DFT results

| crystal | case | method | remark | C_Q(¹⁷O) [MHz] |
|---|---|---|---|---|
| amorphous InGaZnO4 (cooled at 270 K/ps) | O atom (bonded to 1 In and 3 Zn; to 1 In and 2 Zn without the defect; 3.32 Å from the defect) at an O vacancy (charge 0; the missing O was bonded to 2 In and 1 Ga; nearest metals In at 1.0 Å, In at 2.2 Å, Ga at 2.9 Å, Ga at 3.4 Å and Zn at 3.7 Å) | HSE06 on r²SCAN geometries | such values missed their lab check; a learned potential made the glass; the structure isn't a minimum in HSE06 | 1.75 |